Simulation summary

BaMg₂Zn₂Ge₂ (space group R3̄m, rhombohedral), (112̄0) facet, 4.5 Å film by DFT-PBEsol → electron affinity χ 3.26 eV
fcc Pd, Ti_Pd defect, 1 in 27 by DFT-r2SCAN → D(E) averaged from about 0.4 eV below to about 0.4 eV above E_F 1.405 states/eV per atom
NaLi3Po4Se4S4 (space group C222) by DFT-HSE06 → D(E) averaged from about 0.4 eV below to about 0.4 eV above E_F 0.174 states/eV per atom
TiMoC, (112̄0) thin film, about 8 Å thick by DFT-r2SCAN → electron work function 3.33 eV
GdPtSi (space group I41md) by DFT-r2SCAN → D(E) averaged from about 0.2 eV below to about 0.2 eV above E_F 0.546 states/eV per atom, spin polarization ratio near the Fermi energy 4.67 %, maximum site-projected spin moment 6.836 μB
BaPt4B4 (space group I4/m) by DFT-PBEsol → D(E) averaged from about 0.2 eV below to about 0.2 eV above E_F 0.204 states/eV per atom, modulus of rigidity (Hill average) 48.34 GPa, isotropic Young's modulus in the Voigt–Reuss–Hill (VRH) scheme 133.4 GPa, C11 287.5 GPa, C12 141.9 GPa, C13 147.6 GPa
Cd₃Se₂Te (space group I4̄m2, tetragonal) by DFT-HSE06 → calculated widest DOS gap near the Fermi level E_F 1.312 eV, calculated E_gap (HOMO-LUMO) 1.312 eV
Ti₆InBi (space group Pm3̄, cubic), neutral Ti_In defect, 32-atom cell, from the pure elements by DFT-r2SCAN → formation enthalpy 0.37 eV
NaO₂Cl (space group C2/c, monoclinic), (010) facet, 12.9 Å film by r2SCAN+rVV10 → E_vac − E_VBM 4.46 eV
scheelite-type BaWO₄, Sc_Ba defect, 1 in 8 by BEEF-vdW → calculated widest DOS gap near the Fermi level E_F 3.814 eV, calculated E_gap (HOMO-LUMO) 0.258 eV
ordered NbWS₂.₅Se₁.₅ (space group P1, triclinic), P_Se defect (site 1 of 3), 1 in 6 by r2SCAN+rVV10 → D(E) averaged from about 0.4 eV below to about 0.4 eV above E_F 0.496 states/eV per atom
Mg₃HfNi₄ (space group P4/mmm, tetragonal), (110) facet, 6.5 Å film by DFT-r2SCAN (remark: doubtful) → D(E) averaged from about 0.2 eV below to about 0.2 eV above E_F 0.477 states/eV per atom